First-principles data

[HSE06] NbTbBa2O6 (I4/m) (remark: 4f levels left out): calculated bandgap = 4.60 eV
[HSE06] TaGe2 (Pnma): calculated bandgap = 0.00 eV; vs measured: TaGe2 (phase not stated): band gap 0 eV (metallic, no gap)
[r²SCAN] TlPd15Th4 (P4/m): calculated bandgap = 0.00 eV
[HSE06] ZnFeGe2O6 (C2/c): calculated bandgap = 1.56 eV
[r²SCAN+rVV10] RbCrF6 (R-3): calculated bandgap = 0.65 eV
[r²SCAN] WAl (P4/nmm): calculated bandgap = 0.00 eV
[HSE06] HfCdCl6 (P-31c): calculated bandgap = 5.06 eV
[HSE06] NbSiO4 (I4_1/a): calculated bandgap = 2.94 eV
[HSEsol] SnMg15Te8S8 (C2): calculated bandgap = 2.10 eV
[HSE06] Sr4MoO6 (R-3c): calculated bandgap = 1.77 eV
[HSE06] GaBe2CuS4 (I-42m): calculated bandgap = 3.39 eV
[HSE06] K4SrU3O12 (Im-3m): calculated bandgap = 4.00 eV